Crystal & Symmetry & Case & Method & Calculated bandgap [eV] \\
\hline
Sn2AsI & R-3m & (11-20) surface, 8.5 Å film & PBE & 0.0 \\
In$_2$Al$_3$P$_5$ & Imm2 & - & HSEsol & 1.8 \\
WCr$_2$Si$_6$ & C222 & - & HSE03 & 1.0 \\
ScAlN$_2$ & - & (110) surface slab, film thickness ~8 Å, {100}-oriented with respect to the parent cubic axes, Y in place of the outermost Sc & PBE & 0.3 \\
HfSiSe (100) surface & P4/nmm & 9.0 Å slab & LDA & 0.0 \\
Li$_2$TaNbO$_6$ & R3 & - & GW (G₀W₀@PBE) & 5.1 \\
In$_2$PN & P$\bar{4}$m2 & - & PBE0 & 0.0 \\
Ge$_2$N$_2$O (010) surface & Cmc2$_1$ & 5.8 Å slab & HSE06@PBE & 2.7 \\
AuInSn & - & (110) surface slab, thickness of about 9 Å, with substitution of the outermost In by Ag & PBE & 0.0 \\
Al$_2$NP (11$\bar{2}$0) surface & R3m & 5.2 Å slab & HSE06 & 1.7 \\
L12 TaCo3 & Pm-3m & (111) surface, 4.1 Å film & PBEsol & 0.0 \\
SnGeC$_2$ & - & free-standing 2D crystal & SCAN & 1.8 \\